Q: What does DFT-r2SCAN give for Ca1 Cu1 Sb1 Se3 (P2$_{1}$/m, No. 11)?
A: The occupied Se 4p band centre relative to the VBM is -3.26 eV.

Q: What does DFT-r2SCAN give for Y3ZnAl3Ge2 (P-62m)?
A: The atomic volume is 20.0 Å3/atom.